Calculated properties

When Ni₃Ag₂In (space group C2) is calculated with DFT-PBEsol, the ΔH_f is 0.1 eV per atom.
When Fe2CoNi4 (space group Imm2) is calculated with DFT-PBEsol, the ΔH_f is 0.0 eV per atom.
We ran hybrid DFT (HSE06) on BaAu2VSe4 (space group I222) (spins ferromagnetic) (remark: doubtful: it includes the strain energy of another functional's geometry) and found that its ΔH_f is -0.9 eV per atom.
When La₃Ni₂S₆ (space group I4/mmm) is calculated with hybrid DFT (HSE06), the ΔH_f is -1.7 eV per atom.
When ordered Sc₀.₅Ga₀.₅N (space group P3̄m1) is calculated with MACE-MPA-0 (machine-learned potential), the ΔH_f is -1.0 eV per atom.
We ran TM on Y₂Hf₂Ir₃ (space group R3̄m) (remark: doubtful: it includes the strain energy of another functional's geometry) and found that its ΔH_f is -0.8 eV per atom.
When H₈P₂ClF (space group F4̄3m) is calculated with WC, the ΔH_f is -0.4 eV per atom.
When Pt₈Zr (space group I4/mmm) is calculated with r2SCAN+SOC, the ΔH_f is -0.5 eV per atom.
We ran WC on Ga₄N₂PSb (space group Amm2) and found that its ΔH_f is -0.1 eV per atom.
We ran DFT (r2SCAN) on CoAl₂Ge₂ (space group C2/m) and found that its ΔH_f is -0.1 eV per atom.
When ordered Ge₀.₃₇₅Si₀.₆₂₅C (space group P3m1) is calculated with hybrid DFT (HSE06) (remark: doubtful: it includes the strain energy of another functional's geometry), the ΔH_f is 0.6 eV per atom.
We ran r2SCAN+rVV10 on ordered Mg₀.₇₅Cd₀.₂₅O (space group Pmmm) (remark: doubtful: it includes the strain energy of another functional's geometry) and found that its ΔH_f is -2.6 eV per atom.
When FrCsNaSb (space group P3̄m1) is calculated with DFT (r2SCAN), the ΔH_f is -0.5 eV per atom.
When W₂NbS₄Te₂ (space group P3m1) is calculated with rev-vdW-DF2, the ΔH_f is -0.7 eV per atom.
We ran DFT-PBEsol on HgCd₄S₃Se₂ (space group Imm2) and found that its ΔH_f is -0.5 eV per atom.
When Cd₇Al₃ (space group C2/m) is calculated with PET-MAD-S 1.6 (machine-learned potential), the ΔH_f is 0.1 eV per atom.